Compound	Symmetry	Functional	Hill shear modulus [GPa]	Hill Young's modulus E_H [GPa]	ν_VRH	Polycrystalline longitudinal elastic wave velocity v_l [km/s]	v_t (polycrystal) [km/s]	θ_D from the mean sound velocity [K]
SnSbAs2	Cm	PET-OMAD-S (machine-learned potential)	19.56	52.18	0.334	3.426	1.712	197.4